Relaxed structures from a DFT study of these cases:
- the etch step (*Si)(*SiH)2SiCl + Cl2(g) → (*SiH)2SiCl2 + *SiCl (Cl2 breaking the Si-Si back bond) on Si(110), with one H on each top Si atom
- the etch step Cl2(g) → Cl (on a further Si) + Cl (on the site's own Si and its neighbour Si), with the surface's Si-Si and Si-Si parted (the first reaction of Cl2 near the Si-Si back bond of (*Si)(*SiH)2SiCl) on Si(110), with one H on each top Si atom

They can include metastable forms, forms that only their symmetry keeps from distorting, and reference structures, such as a clean host or a free molecule. Many lattices were held, and may come from another functional. Learned potentials proposed many of the starting structures, and made any amorphous part.

A slab (3 Cl, 23 H and 60 Si atoms), relaxed in r2SCAN+rVV10 with the first 24 atoms held:
86
Lattice="11.531 0 0 0 10.8715 0 0 0 27.5" pbc="T T F"
H 0 0.874 6
H 3.844 0.874 6
H 7.687 0.874 6
H 1.922 3.203 6
H 5.766 3.203 6
H 9.609 3.203 6
H 0 6.309 6
H 3.844 6.309 6
H 7.687 6.309 6
H 1.922 8.639 6
H 5.766 8.639 6
H 9.609 8.639 6
Si 0 0 7.214
Si 3.844 0 7.214
Si 7.687 0 7.214
Si 1.922 4.077 7.214
Si 5.766 4.077 7.214
Si 9.609 4.077 7.214
Si 0 5.436 7.214
Si 3.844 5.436 7.214
Si 7.687 5.436 7.214
Si 1.922 9.513 7.214
Si 5.766 9.513 7.214
Si 9.609 9.513 7.214
Si 0.001 1.36 9.125
Si 3.843 1.358 9.128
Si 7.687 1.359 9.127
Si 1.923 2.716 9.126
Si 5.765 2.715 9.126
Si 9.608 2.716 9.125
Si -0.001 6.797 9.126
Si 3.844 6.797 9.124
Si 7.686 6.796 9.124
Si 1.922 8.154 9.125
Si 5.766 8.155 9.127
Si 9.606 8.156 9.126
Si 0 0.001 11.042
Si 1.922 4.073 11.045
Si 5.766 4.077 11.044
Si 9.609 4.074 11.04
Si 0 5.428 11.036
Si 3.844 5.432 11.037
Si 7.687 5.433 11.038
Si 1.922 9.517 11.039
Si 5.765 9.517 11.045
Si 9.607 9.519 11.041
Si 3.845 0.006 11.052
Si 7.683 0.007 11.051
Si 3.847 6.809 12.94
Si 7.689 6.802 12.947
Si 1.914 8.146 12.945
Si 9.617 8.148 12.947
Si 11.529 1.35 12.967
Si 3.843 1.36 12.981
Si 7.689 1.364 12.977
Si 1.918 2.711 12.963
Si 5.764 2.725 12.975
Si 9.612 2.715 12.958
Si 0 6.783 12.951
Si 5.77 8.165 12.967
Si 3.818 5.434 14.841
Si 1.911 4.077 14.873
Si 5.773 4.142 14.86
Si 9.609 4.079 14.866
Si 11.526 5.426 14.868
Si 7.712 5.454 14.867
Si 1.92 9.498 14.856
Si 5.77 9.53 14.881
Si 9.612 9.5 14.858
Si 0.001 10.842 14.869
Si 3.831 10.847 14.88
Si 7.704 10.852 14.875
H 3.766 6.336 16.046
H 0.006 0.837 16.086
H 3.776 0.821 16.105
H 7.758 0.823 16.102
H 1.93 3.221 16.097
H 9.603 3.208 16.079
H 7.738 6.324 16.078
H 11.526 6.3 16.08
H 1.92 8.618 16.065
H 9.604 8.624 16.069
H 5.776 8.65 16.086
Cl 5.781 2.958 16.576
Cl 5.219 6.351 17.817
Cl 6.646 6.441 19.232

A slab (3 Cl, 23 H and 60 Si atoms), relaxed in r2SCAN+rVV10 with the first 24 atoms held:
86
Lattice="11.531 0 0 0 10.8715 0 0 0 27.5" pbc="T T F"
H 0 0.874 6
H 3.844 0.874 6
H 7.687 0.874 6
H 1.922 3.203 6
H 5.766 3.203 6
H 9.609 3.203 6
H 0 6.309 6
H 3.844 6.309 6
H 7.687 6.309 6
H 1.922 8.639 6
H 5.766 8.639 6
H 9.609 8.639 6
Si 0 0 7.214
Si 3.844 0 7.214
Si 7.687 0 7.214
Si 1.922 4.077 7.214
Si 5.766 4.077 7.214
Si 9.609 4.077 7.214
Si 0 5.436 7.214
Si 3.844 5.436 7.214
Si 7.687 5.436 7.214
Si 1.922 9.513 7.214
Si 5.766 9.513 7.214
Si 9.609 9.513 7.214
Si 3.851 1.348 9.136
Si -0.001 1.368 9.113
Si 7.683 1.36 9.134
Si 1.935 2.709 9.117
Si 5.76 2.719 9.141
Si 9.605 2.716 9.118
Si 0.004 6.795 9.127
Si 3.848 6.797 9.122
Si 7.676 6.791 9.127
Si 9.601 8.149 9.125
Si 1.927 8.156 9.124
Si 5.765 8.16 9.131
Si 1.941 4.042 11.048
Si 9.61 4.079 11.028
Si 0.024 5.407 11.027
Si 3.843 5.422 11.03
Si 7.678 5.418 11.039
Si 5.746 9.53 11.042
Si 9.602 9.524 11.03
Si 1.939 9.555 11.008
Si 11.528 10.87 11.012
Si 7.667 0.014 11.066
Si 3.853 0.055 11.098
Si 5.756 4.057 11.093
Si 0.016 1.364 12.911
Si 2.017 2.605 12.914
Si 9.609 2.688 12.914
Si 0.042 6.787 12.916
Si 7.696 6.812 12.924
Si 3.853 6.871 12.877
Si 9.649 8.126 12.912
Si 1.917 8.226 12.93
Si 7.659 1.369 13.017
Si 5.61 2.63 12.998
Si 5.783 8.2 12.983
Si 3.818 1.093 13.222
Si 0.006 0.028 14.818
Si 1.867 3.987 14.788
Si 9.689 4.031 14.81
Si 0.013 5.401 14.811
Si 7.863 5.449 14.821
Si 9.673 9.478 14.801
Si 6.175 3.869 14.947
Si 3.253 5.827 14.859
Si 1.829 9.452 14.943
Si 7.748 10.784 14.864
Si 5.86 9.402 14.999
H 2.688 6.841 15.78
Si 3.839 10.305 15.802
H 11.479 0.893 16.036
H 6.247 8.35 15.992
H 1.334 8.471 15.956
H 9.691 8.619 16.024
H 7.947 0.649 16.136
H 9.658 3.206 16.053
H 1.985 3.278 16.096
H 0.034 6.213 16.062
H 7.819 6.228 16.091
H 3.824 0.857 16.205
Cl 4.87 5.306 16.206
Cl 6.374 2.627 16.572
Cl 3.822 9.359 17.73

A slab (3 Cl, 23 H and 60 Si atoms), relaxed in r2SCAN+rVV10 with the first 24 atoms held:
86
Lattice="11.531 0 0 0 10.8715 0 0 0 27.5" pbc="T T F"
H 0 0.874 6
H 3.844 0.874 6
H 7.687 0.874 6
H 1.922 3.203 6
H 5.766 3.203 6
H 9.609 3.203 6
H 0 6.309 6
H 3.844 6.309 6
H 7.687 6.309 6
H 1.922 8.639 6
H 5.766 8.639 6
H 9.609 8.639 6
Si 0 0 7.214
Si 3.844 0 7.214
Si 7.687 0 7.214
Si 1.922 4.077 7.214
Si 5.766 4.077 7.214
Si 9.609 4.077 7.214
Si 0 5.436 7.214
Si 3.844 5.436 7.214
Si 7.687 5.436 7.214
Si 1.922 9.513 7.214
Si 5.766 9.513 7.214
Si 9.609 9.513 7.214
Si 0 1.361 9.125
Si 3.844 1.359 9.128
Si 7.687 1.359 9.128
Si 1.923 2.716 9.125
Si 5.765 2.716 9.127
Si 9.608 2.716 9.125
Si 0.001 6.796 9.126
Si 3.844 6.796 9.123
Si 7.687 6.796 9.123
Si 1.922 8.155 9.126
Si 5.765 8.155 9.127
Si 9.609 8.154 9.126
Si 0 0.004 11.043
Si 1.923 4.072 11.044
Si 5.765 4.076 11.048
Si 9.609 4.072 11.044
Si 0.001 5.428 11.038
Si 3.843 5.432 11.036
Si 7.688 5.432 11.035
Si 1.921 9.518 11.041
Si 5.766 9.518 11.045
Si 9.61 9.518 11.04
Si 3.846 0.006 11.05
Si 7.686 0.005 11.05
Si 3.843 6.805 12.938
Si 7.688 6.805 12.937
Si 1.915 8.149 12.948
Si 9.617 8.148 12.947
Si 0.001 1.353 12.969
Si 3.843 1.357 12.98
Si 7.689 1.356 12.981
Si 1.922 2.715 12.966
Si 5.766 2.719 12.979
Si 9.61 2.715 12.966
Si 0 6.784 12.953
Si 5.766 8.161 12.963
Si 5.766 4.16 14.845
Si 1.922 4.086 14.873
Si 9.608 4.086 14.872
Si 0 5.426 14.87
Si 3.82 5.462 14.859
Si 7.712 5.462 14.857
Si 1.92 9.498 14.863
Si 5.766 9.513 14.886
Si 9.614 9.497 14.862
Si 0 10.844 14.871
Si 3.834 10.842 14.879
Si 7.699 10.841 14.88
H 3.787 0.828 16.098
H 7.744 0.824 16.102
H 11.53 0.84 16.088
H 1.937 3.223 16.092
H 9.592 3.223 16.091
H 3.814 6.35 16.058
H 11.529 6.304 16.079
H 7.717 6.35 16.056
H 1.925 8.62 16.072
H 5.765 8.627 16.09
H 9.611 8.619 16.072
Cl 5.77 2.995 16.601
Cl 5.758 5.498 18.292
Cl 5.732 7.337 19.086

A slab (3 Cl, 23 H and 60 Si atoms), relaxed in r2SCAN+rVV10 with the first 24 atoms held:
86
Lattice="11.531 0 0 0 10.8715 0 0 0 27.5" pbc="T T F"
H 0 0.874 6
H 3.844 0.874 6
H 7.687 0.874 6
H 1.922 3.203 6
H 5.766 3.203 6
H 9.609 3.203 6
H 0 6.309 6
H 3.844 6.309 6
H 7.687 6.309 6
H 1.922 8.639 6
H 5.766 8.639 6
H 9.609 8.639 6
Si 0 0 7.214
Si 3.844 0 7.214
Si 7.687 0 7.214
Si 1.922 4.077 7.214
Si 5.766 4.077 7.214
Si 9.609 4.077 7.214
Si 0 5.436 7.214
Si 3.844 5.436 7.214
Si 7.687 5.436 7.214
Si 1.922 9.513 7.214
Si 5.766 9.513 7.214
Si 9.609 9.513 7.214
Si 0.001 1.361 9.124
Si 3.845 1.358 9.128
Si 7.687 1.358 9.129
Si 1.924 2.716 9.125
Si 5.766 2.716 9.128
Si 9.608 2.716 9.124
Si 0.001 6.796 9.125
Si 3.844 6.796 9.125
Si 7.686 6.796 9.124
Si 1.923 8.154 9.126
Si 5.765 8.155 9.126
Si 9.608 8.154 9.125
Si 0 0.001 11.039
Si 1.923 4.074 11.042
Si 5.766 4.077 11.049
Si 9.609 4.074 11.041
Si 0.001 5.429 11.037
Si 3.844 5.433 11.04
Si 7.687 5.433 11.038
Si 1.922 9.518 11.04
Si 5.766 9.516 11.043
Si 9.61 9.517 11.039
Si 3.846 0.005 11.051
Si 7.686 0.005 11.052
Si 3.844 6.809 12.946
Si 7.689 6.803 12.943
Si 1.914 8.15 12.95
Si 9.618 8.148 12.947
Si 3.844 1.359 12.979
Si 7.691 1.361 12.979
Si 11.53 1.352 12.963
Si 1.92 2.711 12.958
Si 5.767 2.722 12.98
Si 9.611 2.716 12.959
Si 0.001 6.784 12.954
Si 5.769 8.163 12.964
Si 3.816 5.434 14.848
Si 1.911 4.073 14.868
Si 5.771 4.145 14.861
Si 9.607 4.081 14.868
Si 11.527 5.424 14.87
Si 7.71 5.457 14.863
Si 1.92 9.503 14.861
Si 5.771 9.528 14.876
Si 9.616 9.5 14.859
Si 0.001 10.848 14.867
Si 3.834 10.848 14.879
Si 7.704 10.85 14.879
H 3.789 0.825 16.103
H 7.747 0.816 16.111
H 11.53 0.845 16.083
H 1.928 3.21 16.087
H 9.597 3.212 16.083
H 3.765 6.314 16.067
H 7.726 6.332 16.071
H 11.527 6.298 16.082
H 1.917 8.625 16.072
H 5.777 8.645 16.078
H 9.619 8.623 16.069
Cl 5.773 2.995 16.602
Cl 5.252 6.515 17.871
Cl 6.704 6.983 19.175

A slab (3 Cl, 23 H and 60 Si atoms), relaxed in r2SCAN+rVV10 with the first 24 atoms held:
86
Lattice="11.531 0 0 0 10.8715 0 0 0 27.5" pbc="T T F"
H 0 0.874 6
H 3.844 0.874 6
H 7.687 0.874 6
H 1.922 3.203 6
H 5.766 3.203 6
H 9.609 3.203 6
H 0 6.309 6
H 3.844 6.309 6
H 7.687 6.309 6
H 1.922 8.639 6
H 5.766 8.639 6
H 9.609 8.639 6
Si 0 0 7.214
Si 3.844 0 7.214
Si 7.687 0 7.214
Si 1.922 4.077 7.214
Si 5.766 4.077 7.214
Si 9.609 4.077 7.214
Si 0 5.436 7.214
Si 3.844 5.436 7.214
Si 7.687 5.436 7.214
Si 1.922 9.513 7.214
Si 5.766 9.513 7.214
Si 9.609 9.513 7.214
Si 0 1.361 9.124
Si 3.844 1.359 9.128
Si 7.688 1.359 9.128
Si 1.923 2.716 9.125
Si 5.766 2.716 9.127
Si 9.608 2.717 9.125
Si 0 6.795 9.126
Si 3.845 6.797 9.122
Si 7.686 6.796 9.125
Si 1.922 8.154 9.126
Si 5.766 8.156 9.127
Si 9.609 8.153 9.125
Si -0.001 0.004 11.041
Si 1.923 4.073 11.043
Si 5.767 4.076 11.048
Si 9.608 4.073 11.044
Si 0.001 5.428 11.038
Si 3.845 5.432 11.034
Si 7.687 5.433 11.04
Si 1.921 9.519 11.039
Si 5.767 9.518 11.044
Si 9.61 9.517 11.039
Si 3.846 0.005 11.051
Si 7.687 0.005 11.051
Si 3.845 6.811 12.934
Si 7.689 6.804 12.947
Si 9.618 8.149 12.947
Si 1.913 8.15 12.947
Si -0.001 1.357 12.965
Si 3.843 1.355 12.981
Si 7.691 1.357 12.979
Si 1.922 2.714 12.963
Si 5.766 2.717 12.975
Si 9.61 2.719 12.967
Si 0 6.784 12.953
Si 5.769 8.164 12.964
Si 3.824 5.438 14.833
Si 1.915 4.081 14.872
Si 5.771 4.138 14.853
Si 9.607 4.088 14.875
Si 11.529 5.429 14.871
Si 7.703 5.456 14.867
Si 1.92 9.499 14.861
Si 5.77 9.52 14.884
Si 9.618 9.502 14.858
Si 0.004 10.849 14.866
Si 3.834 10.843 14.882
Si 7.703 10.846 14.88
H 3.799 6.347 16.033
H 0.003 0.844 16.084
H 3.786 0.822 16.105
H 7.748 0.824 16.103
H 1.938 3.221 16.093
H 9.598 3.221 16.092
H 0.004 6.307 16.08
H 7.688 6.322 16.083
H 1.916 8.62 16.07
H 5.774 8.631 16.084
H 9.628 8.624 16.066
Cl 5.764 2.998 16.598
Cl 4.855 6.42 18.017
Cl 5.757 6.637 19.805

A slab (3 Cl, 23 H and 60 Si atoms), relaxed in r2SCAN+rVV10 with the first 24 atoms held:
86
Lattice="11.531 0 0 0 10.8715 0 0 0 25" pbc="T T F"
H 0 0.874 6
H 3.844 0.874 6
H 7.687 0.874 6
H 1.922 3.203 6
H 5.766 3.203 6
H 9.609 3.203 6
H 0 6.309 6
H 3.844 6.309 6
H 7.687 6.309 6
H 1.922 8.639 6
H 5.766 8.639 6
H 9.609 8.639 6
Si 0 0 7.214
Si 3.844 0 7.214
Si 7.687 0 7.214
Si 1.922 4.077 7.214
Si 5.766 4.077 7.214
Si 9.609 4.077 7.214
Si 0 5.436 7.214
Si 3.844 5.436 7.214
Si 7.687 5.436 7.214
Si 1.922 9.513 7.214
Si 5.766 9.513 7.214
Si 9.609 9.513 7.214
Si 0 1.366 9.129
Si 3.835 1.364 9.113
Si 7.697 1.363 9.113
Si 1.92 2.731 9.135
Si 5.766 2.715 9.123
Si 9.611 2.73 9.135
Si 0 6.783 9.121
Si 3.841 6.793 9.144
Si 7.689 6.793 9.144
Si 1.907 8.142 9.12
Si 5.765 8.142 9.113
Si 9.623 8.142 9.12
Si 1.922 4.104 11.05
Si 5.765 4.106 11.027
Si 9.608 4.104 11.049
Si 1.885 9.486 11.04
Si 5.765 9.507 11.011
Si 9.645 9.487 11.04
Si 3.808 10.813 10.973
Si 7.722 10.814 10.974
Si 0 0.034 11.066
Si 0 5.457 11.059
Si 3.841 5.458 11.095
Si 7.689 5.458 11.095
Si 5.765 2.499 12.716
Si 3.779 1.295 12.857
Si 7.751 1.296 12.857
Si 0 1.448 12.975
Si 1.958 2.777 12.977
Si 9.573 2.777 12.977
Si 0 6.788 13.004
Si 3.865 6.822 13.033
Si 7.665 6.822 13.032
Si 1.917 8.161 12.99
Si 5.765 8.2 12.953
Si 9.613 8.161 12.99
Cl 5.765 3.261 14.665
Si 3.832 0.041 14.829
Si 7.7 0.042 14.828
Si 5.767 9.61 14.821
Si 0 0.068 14.858
Si 2.007 4.118 14.93
Si 9.523 4.117 14.93
Si -0.001 5.386 14.903
Si 1.905 9.583 14.866
Si 9.626 9.584 14.865
Si 3.707 5.775 15.162
Si 7.822 5.774 15.161
H 3.829 0.969 15.997
H 7.701 0.97 15.997
H 3.011 6.833 15.956
H 8.52 6.832 15.955
H 5.769 8.754 16.031
H 0 0.918 16.087
H 1.986 3.208 16.113
H 9.544 3.206 16.113
H 11.53 6.279 16.101
H 1.869 8.77 16.114
H 9.661 8.771 16.114
Si 5.765 5.537 16.399
Cl 5.767 3.872 17.64
Cl 5.763 7.035 17.839
